Calculated properties

Compound & System & Functional & Remark & Transition-state level, with the zero of energy at the separated reactants [eV] \\
\hline
W(110), with half a layer of O in threefold hollows (2×1) & reaction MoF6 → MoF5* + F*, 1.13 nm² cell & rev-vdW-DF2//r²SCAN+rVV10 & r2SCAN+rVV10 missed its lab check on barriers & -1.12 \\
a-Al$_{2}$O$_{3}$ (7.2 OH/nm²) & reaction Mo(C6H6)2 → Mo(C6H6)* + C6H6, 1.11 nm² surface unit cell & optB88-vdW//r²SCAN+rVV10 & r2SCAN+rVV10 missed its lab check on barriers; a higher saddle may lie on the way; a lower path may exist; a structure isn't fully relaxed; one patch of a glass that a learned potential made; the slab has a lower form & 0.62 \\